Computed values

Compound	System	Method	Remark	Result
Mo adatom on I/Mo(110) at a precoverage of 6.2 I per nm²	surface cell area 1.12 nm²	RPBE//rev-vdW-DF2	the same calculation in rev-vdW-DF2 missed its lab check on clean surfaces	formation energy (against Mo(s)) 1.14 eV; change in adsorption energy from the clean surface (positive if weaker) 0.14 eV
O-site N dopant in amorphous InGaZnO (In/Ga/Zn = 2/3/1)	O site with d(O–Ga) = 1.91 Å, d(O–Zn) = 1.95, 1.98 Å and d(O–In) = 2.20 Å in the defect-free cell, ε$_F$ at CBM, μ = ½E(N$_2$) and ½E(O$_2$)	r²SCAN	a learned potential made the glass; not checked against measurements, and a related check on crystals missed; one site in one model; includes a lasting rearrangement of the glass	formation energy (charge +1) 5.36 eV
CCHCC on Ru(10$\bar{1}$5)	-	rev-vdW-DF2	this method missed its lab check	formation energy (against CH4(g) and H2(g)) 4.18 eV
Cl_i in a-In-Ga-Zn-O (In:Ga:Zn = 3:1:1)	site where it relaxes to chloride at q = -1, with Cl–Ga bonds of 2.35 and 2.68 Å, Fermi level at the CBM, referenced to ½Cl$_2$	HSE06 (relaxed in HSE06)	a learned potential made the glass; not checked against measurements; one site in one model	formation energy (charge -1) 0.13 eV
atomic H adsorbed on Si-terminated CoSi2(111) precovered with 13.5 Si per nm²	surface cell area 1.12 nm²	optB88-vdW//rev-vdW-DF2	the same calculation in rev-vdW-DF2 missed its lab check on clean surfaces	formation energy (against H2(g)) -0.41 eV; change in adsorption energy from the clean surface (positive if weaker) -0.10 eV
CH3C(C)NC adsorbed on Ni(111)	-	rev-vdW-DF2	this method missed its lab check	formation energy (against CH4(g), NH3(g) and H2(g)) 4.97 eV
Ti(HCl)(NH2)Cl adsorbed on N/Ti-terminated TiN(100)	-	rev-vdW-DF2	this method missed its lab check	formation energy (against Ti(s), HCl(g), NH3(g) and H2(g)) -3.15 eV
SiICH$_2$CHCH$_2$(ads) on the mixed Ni–Si termination of NiSi(010) (unit cell edges b < a < c)	-	r²SCAN+rVV10//rev-vdW-DF2	the same calculation in rev-vdW-DF2 missed its lab check	formation energy (against CH4(g), SiH4(g), HI(g) and H2(g)) -0.40 eV
interstitial H2O (molecular or as 2 OH) in a-In-Ga-Zn-O with In:Ga:Zn = 1:1:2	at a site beside a void where it rests at charge 0 as two hydroxyls, with O bonded to Ga at 1.89 Å, Zn at 2.05 Å, and O bonded to Ga at 1.91 Å, In at 2.11 Å, Fermi level at the conduction band minimum, against water vapour	HSE06 (relaxed in HSE06)	a learned potential made the glass; not checked against measurements, and a related check on crystals missed; without dispersion; one site in one model	formation energy (charge 0) -1.10 eV
interstitial H in amorphous InGaZnO4 (cooled at 3 K/ps)	mean over sites, Fermi level at the conduction band minimum, against ½H2	HSE	a learned potential made the glass; not checked against measurements; some of its traps are shallow in r2SCAN, and may ionise in a larger cell	formation energy (charge -1) 0.86 eV
surface-bound Mo(CO)2 on (10-11)-oriented hexagonal MoSi2 with silicon termination	-	RPBE//rev-vdW-DF2	the same calculation in rev-vdW-DF2 missed its lab check; the surface itself rearranges	formation energy (against Mo(s), CH4(g), H2O(g) and H2(g)) 3.72 eV
O-site F dopant in amorphous InGaZnO (In/Ga/Zn = 1/3/6)	O site with d(O–Ga) = 1.82 Å and d(O–Zn) = 1.87, 1.94 Å in the defect-free cell, ε$_F$ at CBM, μ = ½E(F$_2$) and ½E(O$_2$)	HSE06 (relaxed in HSE06)	a learned potential made the glass; not checked against measurements; one site in one model	formation energy (charge +1) -0.39 eV; formation energy (charge -1) 0.75 eV
Ru(Me-amd)(CO) adsorbed on Ru/Si-terminated CsCl-type RuSi(110)	Me-amd: N,N'-dimethylacetamidinate	rev-vdW-DF2	this method missed its lab check	formation energy (against Ru(s), CH4(g), NH3(g), H2O(g) and H2(g)) 5.04 eV
interstitial F in amorphous In-Ga-O with an In/Ga atomic ratio of 3/1	fluoride site at q = -1, bond lengths F–Ga 2.05 and 2.07 Å, F–In 2.19 Å, E$_F$ at the CBM, relative to ½F$_2$	DD-PBE0	a learned potential made the glass; not checked against measurements; one site in one model	formation energy (charge -1) -2.73 eV
atomic Si adsorbed on Si/Ti-terminated Ti5Si3(0001)	-	optB88-vdW//rev-vdW-DF2	the same calculation in rev-vdW-DF2 missed its lab check; the program warned about an electronic state	formation energy (against SiH4(g) and H2(g)) -0.36 eV
cyclo[C(CH2)CCCHCH] adsorbed on Sc/Si-terminated ScSi(010) (axes c < a < b)	-	optB88-vdW//rev-vdW-DF2	the same calculation in rev-vdW-DF2 missed its lab check	formation energy (against CH4(g) and H2(g)) 6.08 eV
RhCl on I-precovered Rh(111) (4.0 I/nm²)	surface cell area 1.01 nm²	optB88-vdW//rev-vdW-DF2	the same calculation in rev-vdW-DF2 missed its lab check on clean surfaces	formation energy (against Rh(s), HCl(g) and H2(g)) -0.05 eV; change in adsorption energy from the clean surface (positive if weaker) -0.18 eV
Ru(CH3NC(CH3)NCH2)(Me-amd)(CO)2 adsorbed on Al-terminated RuAl(100)	Me-amd: N,N'-dimethylacetamidinate	rev-vdW-DF2	this method missed its lab check; some starts fell apart, so it may be short-lived	formation energy (against Ru(s), CH4(g), NH3(g), H2O(g) and H2(g)) 9.26 eV
substitutional Cl on the O site in amorphous In-Ga-O (In:Ga = 1:2)	site: O, original coordination: 2 Ga (1.94, 1.97 Å) + 1 In (2.19 Å), Fermi level: CBM, reference states: ½Cl$_2$ and ½O$_2$	HSE06 (relaxed in HSE06)	a learned potential made the glass; not checked against measurements; one site in one model	formation energy (charge +1) 1.37 eV
Ti(cyclo[CCHCHCHCH])Cl3 adsorbed on Si-terminated TiSi(210) (axes b < c < a)	-	optB88-vdW//rev-vdW-DF2	the same calculation in rev-vdW-DF2 missed its lab check; a bond is so stretched that an adsorbate may be little more than its pieces	formation energy (against Ti(s), CH4(g), HCl(g) and H2(g)) -1.22 eV
Al(N(CH3)2)F adsorbed on Al-terminated Al3Ti(110)	-	r²SCAN+rVV10//rev-vdW-DF2	the same calculation in rev-vdW-DF2 missed its lab check	formation energy (against Al(s), CH4(g), NH3(g), HF(g) and H2(g)) -1.38 eV
substitutional Cl on the O site in amorphous In-Ga-O (In:Ga = 1:5)	on a threefold O site with Ga neighbors at 1.87, 1.91 and 1.92 Å in the pristine host, Fermi energy at the conduction band edge, with respect to ½Cl$_2$ and ½O$_2$	HSE	a learned potential made the glass; not checked against measurements; one site in one model	formation energy (charge +1) 2.37 eV; formation energy (charge -1) 4.20 eV
Mo$_2$N(001) slab (β phase, Mo/N termination) with CH$_2$NH$_2$ adsorbed	-	rev-vdW-DF2	this method missed its lab check; the program warned about an electronic state	formation energy (against CH4(g), NH3(g) and H2(g)) -0.05 eV
CH3C(C)NH2 adsorbed on Co(0001)	-	RPBE//rev-vdW-DF2	the same calculation in rev-vdW-DF2 missed its lab check	formation energy (against CH4(g), NH3(g) and H2(g)) 4.14 eV